DFT results

GGA-PBEsol predicts that a two-dimensional crystal of CdSc2Se4 (bilayer, parallel stacking, Se over Se) has an E_vac − E_VBM of 5.55 eV.

PBE+D3(BJ) gives a two-dimensional crystal of indium monotelluride (bilayer, parallel stacking, Te over Te) an E_vac − E_VBM of 5.17 eV.

r²SCAN+D3(BJ)+SOC predicts that a two-dimensional crystal of SSeW (parallel-stacked bilayer, S on top of W) (remark: doubtful) has an E_vac − E_VBM of 4.44 eV.

HSE06 hybrid DFT predicts that a two-dimensional crystal of cadmium(II) fluoride has an E_vac − E_VBM of 10.37 eV.

DFT-LDA gives a two-dimensional crystal of ordered GaTe0.5Se0.5 (parallel-stacked bilayer, Te on top of Ga) (remark: doubtful) an E_vac − E_VBM of 5.50 eV.

HSE06@PBE gives a two-dimensional crystal of indium monosulfide (bilayer, parallel stacking, S over S) an E_vac − E_VBM of 6.69 eV.

r2SCAN meta-GGA predicts that a sheet of MoSSe (two layers, parallel, Se over a hollow) (remark: doubtful) has an E_vac − E_VBM of 5.97 eV.

HSEsol gives a two-dimensional crystal of ordered In0.5Ga0.5Te (two monolayers stacked with a 180° twist, tellurium above indium) (remark: doubtful) an E_vac − E_VBM of 5.52 eV.

DFT-LDA gives a sheet of SnSiCS (two layers, turned 180°, Sn over Sn) (remark: doubtful) an E_vac − E_VBM of 3.76 eV.

DFT-LDA predicts that a sheet of WSe2 (two layers, parallel, Se over Se) has an E_vac − E_VBM of 5.35 eV.

PBE+D3(BJ) gives a two-dimensional crystal of zirconium(IV) sulfide an E_vac − E_VBM of 6.39 eV.

PBE+D3(BJ) predicts that a two-dimensional crystal of gallium(II) selenide has an E_vac − E_VBM of 5.83 eV.

GGA-PBE predicts that a two-dimensional crystal of platinum(IV) sulfide (parallel-stacked bilayer, S on top of Pt) has an E_vac − E_VBM of 5.87 eV.

PBEsol+D3(BJ) predicts that a two-dimensional crystal of bismuth(III) sulfide (untwisted bilayer, S over a subsurface S site of the other layer) has an E_vac − E_VBM of 5.83 eV.

PBE+D4 gives a sheet of Bi2Se3 (two layers, parallel, Se over a deeper Se) an E_vac − E_VBM of 5.62 eV.

r²SCAN+D3(BJ) gives a two-dimensional crystal of SSeSn (parallel-stacked bilayer, Se on top of S) (remark: doubtful) an E_vac − E_VBM of 6.65 eV.